First-principles data

We ran r²SCAN+rVV10 on P4/mmm K2PtCl4(100) on Fd-3m Ge(111) and found that its ideal work of separation is 0.286 J m⁻², its shortest film–substrate distance is 3.33 angstrom and its interface dipole barrier is -1.42 eV.
We ran r²SCAN+rVV10 with HSE06 band edges on Pm-3m potassium magnesium fluoride (100) on Fm-3m thorium dioxide (111), fit 3 and found that its valence band offset of KMgF3 with respect to ThO2 is -2.53 eV and its conduction band offset of KMgF3 with respect to ThO2 is 1.24 eV.
We ran r²SCAN+rVV10 with HSE06 band edges on Cmcm NaAlF4(010) on I41/amd TiO2(101) and found that its valence band offset of NaAlF4 with respect to TiO2 is -1.01 eV and its conduction band offset of NaAlF4 with respect to TiO2 is 4.69 eV.
We ran r²SCAN+rVV10 on Fm-3m calcium sulfide (100) with a P63/mmc dihafnium sulfide (0001) overlayer (remark: this method failed a lab check: work of separation) and found that its ideal work of separation is 1.11 J m⁻².
When P42/mnm ZnSb2O6(100) on F-43m GaN(110) is calculated with r²SCAN+rVV10 with HSE06 band edges, the valence band offset of ZnSb2O6 with respect to GaN is -1.04 eV and the conduction band offset of ZnSb2O6 with respect to GaN is -1.23 eV.
When a molybdenum(110) coating on magnesium aluminate (001) is calculated with r²SCAN+rVV10 (remark: this method failed a lab check: a work of adhesion's change between two substrates), the ideal work of separation is 1.03 J m⁻², the work of adhesion (limited to the metal's work of cohesion) is 1.03 J m⁻² and the Young contact angle θY is 134 degrees.
We ran r2SCAN meta-GGA on hexagonal ReZrSi (#189) and found that its bulk modulus B0 is 221 GPa.
We ran r²SCAN+rVV10 on Pm-3m scandium fluoride (100) with a Fm-3m silver(100) overlayer (remark: this method failed a lab check: work of separation) and found that its ideal work of separation is 0.394 J m⁻².
When Nb2CS2/ML zirconium nitride chloride is calculated with r²SCAN+rVV10 with HSE06 band edges (remark: this method failed a lab check: a barrier's change between two contacts, against spectra), the n-type SBH is 1.06 eV and the p-type SBH is 1.82 eV.
We ran PBEsol against the same structure relaxed again on TiRhAs (Pnma) (compare: structure) and found that its PBEsol energy relative to the lower-energy structure in its trial report is -35 meV per atom.
We ran HSE06 with spin-orbit coupling where it matters, at 300 K on orthorhombic InZnNS (#29) (carriers: electrons) and found that its conduction-band DOS effective mass from HSE06 is 0.15 m_0.
When I41/amd YPO4(110) on R-3m CuInO2(01-12), fit 2 is calculated with r²SCAN+rVV10 with HSE06 band edges, the valence band offset of YPO4 with respect to CuInO2 is -3.32 eV and the conduction band offset of YPO4 with respect to CuInO2 is 2.86 eV.